First-principles data

1. Ba₄IrO₆ [R3̄c], (112̄0) facet, terminated by 2 Ba over 2 O: r²SCAN surface relaxation Δz of the outer Ba atoms (relative to the slab center, outward positive) -0.19 angstrom
2. orthorhombic GdAlO₃, (010) facet, terminated by half a plane of GdO over O, from the bulk band edges: HSE06 ionization energy 5.04 eV
3. Zn2TeSe [Cm], (30-1) surface, ending in Zn over Zn3Te2Se2, from the bulk band edges: r2SCAN+rVV10 ionization energy 5.49 eV
4. Zr2SeS3 [C2/m], Ni on Zr's site, site 4i at 0.25 0 0.12: r2SCAN+rVV10 with HSE06 band edges (remark: further charges may be stable) acceptor ionization energy (−1/0) 0.64 eV, (−1/0) level's depth below the conduction band minimum 0.70 eV, (−2/−1) level relative to the valence band maximum 0.96 eV, (−2/−1) level's depth below the conduction band minimum 0.38 eV
5. Li₂O₂ [C2/m], Vac_O center: r2SCAN with HSE06 band edges number of singly occupied orbitals in the 0 charge state 0.00, number of singly occupied orbitals in the -1 charge state 1, number of singly occupied orbitals in the -2 charge state 0.00
6. SrMn₂As₂ [I4/mmm], (101) facet, terminated by As over Mn: r²SCAN specific surface energy 0.86 J m⁻²
7. SnTeSe [C2/m]: r2SCAN+rVV10 density of states at the Fermi level with spin-orbit coupling 0.06 per eV per atom
8. ScVO₄ [Cmcm], F_O center, on the 8f position with (x, y, z) = (0, 0.24, 0.04): r2SCAN with HSE06 band edges (remark: further charges may be stable) ZPL (h⁺ capture at q = 0) 3.35 eV, E_rel (h⁺ capture at q = 0) 1.14 eV, ⟨ħω⟩ (h⁺ capture, initial q = 0) 84 meV, lower limit of the Huang-Rhys parameter for hole capture at q = 0 13.6, crossing-point barrier for nonradiative multiphonon hole capture by the center in charge state 0 1.06 eV, luminescence peak if a centre of charge 0 captures a hole radiatively 2.21 eV
9. Ba₂HfTiO₆ [P4mm], F_O center, Wyckoff site 1b, x = 0.5, y = 0.5, z = 0.96: r2SCAN with HSE06 band edges (remark: further charges may be stable) emission linewidth at 300 K for hole capture by the 0 charge state 0.63 eV
10. HgCN₂ [P2₁/c], (011) facet, terminated by Hg over N, C and N: r2SCAN+rVV10 specific surface energy 0.51 J m⁻²
11. breyite (CaSiO3) [P-1], N on O's site, site 2i at 0.45 0.69 0.86: r2SCAN with HSE06 band edges full width at half maximum of the emission band at 300 K for electron capture at charge 0 0.83 eV
12. Y₃GaS₆ [Cmc2₁], Hᵢ center, in the growth environment that most promotes this defect: r2SCAN with HSE06 band edges defect formation energy with EF halfway between the VBM and CBM 1.36 eV